Compound & Space group & System & Method & Result \\
\hline
rhombohedral CoMoTi3V3 & R-3 & - & HSE & N(E) within ~0.4 eV of EF 0.669 states/eV per atom \\
orthorhombic AgIn2NaSe4 & Ama2 & - & GGA-PBEsol & density 4.901 g cm⁻³; mean nearest-neighbour distance 2.582 Å; lattice parameter a 8.572 Å; lattice constant b 8.834 Å; unit-cell parameter c 12.11 Å \\
orthorhombic CuF8Mg2Sr & Cmmm & - & MACE-MPA-0 (machine-learned potential) & compression modulus 65 GPa \\
orthorhombic ordered AuAl0.5In0.5S2 & P222_1 & - & HSE & calculated energy gap 1.6 eV \\
rhombohedral BIn2N4Sc & R3m & at the lattice parameters of In2AlBN4 & HSE & calculated energy gap 2.2 eV \\
hexagonal Ge2Mn3Pb & P6/mmm & - & HSE03 & calculated energy gap 0.0 eV \\
tetragonal Cu3TiZr2 & P4/mmm & - & HSEsol & magnetic moment 0.5 μ_B/atom \\
tetragonal AgAuZr & I4mm & - & TM & cell volume per atom 18 Å³/atom \\